- RhIr$_5$Ti$_2$ (space group I4/mmm, no. 139): DFT-LDA (remark: doubtful: it includes the strain energy of another functional's geometry) formation energy referenced to the Pm$\bar{3}$m phases of TiIr$_3$ and TiRh$_3$ -1.546 meV atom⁻¹